Compound; Space group; Case; Theory; min. optical phonon freq. at Γ (imag. as negative) [cm-1]
Al2AsIn2Sb3; No. 115; -; SevenNet-l3i5 (machine-learned potential); 37.49
Ge2Si3Sn3; No. 156; at a pressure of 1 GPa; DFT-PBEsol; 31.12